Simulation summary

| Crystal | Space group | System | Method | Remark | Surface energy [J/m2] |
|---|---|---|---|---|---|
| Ag4Cu | P4/mmm, tetragonal | (101) surface, 8.4 Å thick | HSE06 | doubtful: it includes the strain energy of another functional's geometry | 0.98 |